Computed values

orthorhombic Al4B4P5N3 (Imm2) by PBE+D3(BJ) -> D_calc 2.579 g/cm^3, nearest-neighbor distance averaged over all atoms 1.782 angstrom, lattice parameter a 3.068 angstrom, b-axis length 29.21 angstrom, lattice parameter c 5.001 angstrom, average nearest-neighbor distance for nitrogen atoms 1.460 angstrom
triclinic ordered ScIn0.5Ga0.5Al2O6 (P1) by DFT (PBEsol) -> D_calc 4.301 g/cm^3, nearest-neighbor distance averaged over all atoms 1.827 angstrom, lattice parameter a 6.214 angstrom, b-axis length 6.467 angstrom, lattice parameter c 6.595 angstrom, Ga–neighbour distance averaged over the 6 closest atoms 2.026 angstrom
In2AlGaP4 (Pm) by DFT (PBEsol) -> D_calc 4.122 g/cm^3, nearest-neighbor distance averaged over all atoms 2.399 angstrom, lattice parameter a 5.656 angstrom, b-axis length 3.997 angstrom, lattice parameter c 8.022 angstrom, lattice parameter β (conventional cell) 90.05 deg
cubic CsKTeCl6 (F-43m) by DFT (PBE) -> D_calc 2.840 g/cm^3, nearest-neighbor distance averaged over all atoms 2.839 angstrom, lattice parameter a 10.62 angstrom, Cs–neighbour distance averaged over the 12 closest atoms 3.756 angstrom, K–neighbour distance averaged over the 12 closest atoms 3.756 angstrom